orthorhombic In₃GaAs₂Sb₂ (space group Amm2, orthorhombic); r2SCAN; incompressibility 51 GPa
jacobsite (MnFe₂O₄), Pt-for-Fe substitution (Pt_Fe), 1 in 8; r2SCAN; density of states N(E) averaged over approximately E_F ± 0.4 eV 0.289 states/eV per atom; spin polarisation in the vicinity of the Fermi level -59.12 %; total magnetization of the cell 54 μ_B; largest atomic spin magnetic moment 4.264 μ_B
hexagonal Ta₄AuC₂As (space group P6̄m2, hexagonal), Si-for-As substitution (Si_As), 1 in 4; r2SCAN; density of states N(E) averaged over approximately E_F ± 0.4 eV 0.351 states/eV per atom
MoSi2-type Au2Al (space group I4/mmm), Pt substituting for Al, 1 in 9; r2SCAN; density of states N(E) averaged over approximately E_F ± 0.4 eV 0.263 states/eV per atom
monoclinic InNbO₄ (space group P2/c, monoclinic); PBEsol; G_H 64.87 GPa; Young's modulus E in the Hill approximation 173.2 GPa; Voigt-Reuss-Hill Poisson ratio ν_VRH 0.335; longitudinal wave velocity of the polycrystalline aggregate 6.468 km s⁻¹; isotropic aggregate V_S 3.225 km s⁻¹; Debye temperature from elastic constants 469.8 K
Ca₃Pd₂Au, thin film exposing the (110) face, about 7 Å thick; TM; density of states N(E) averaged over approximately E_F ± 0.2 eV 0.339 states/eV per atom
α′-Ag₃In (space group Pm3̄m, cubic), Pt-for-In substitution (Pt_In), 1 in 8; r2SCAN; lattice parameter a 4.169 Å; average nearest-neighbor distance at the 12-coordinate dopant site 2.908 Å; relative change in mean atomic volume -1.111 %
tetragonal MoCu (space group P4/mmm, tetragonal), vanadium-for-Mo substitution, 1 in 16; PET-OMat-S (machine-learned potential); substitution energy E_sub -0.30 eV
MoTe2, sheet; HSE12; theoretical largest energy gap near the Fermi level 1.852 eV; theoretical HOMO-LUMO gap 1.852 eV
HfZrCTe (space group P-3m1), (11-20) surface, 7.0 Å film; PBEsol; E_surf 1.86 J/m^2
orthorhombic La₂Au (space group Pnma, orthorhombic), (001) surface, 18.8 Å film; HSE06 (remark: doubtful: it includes the strain energy of another functional's geometry); E_surf 0.82 J/m^2
tetragonal Sr₂CaAu₂ (space group P4/mbm, tetragonal), neutral Sr monovacancy (V_Sr), 40-atom cell, from the pure elements; r2SCAN; formation energy E_f 1.86 eV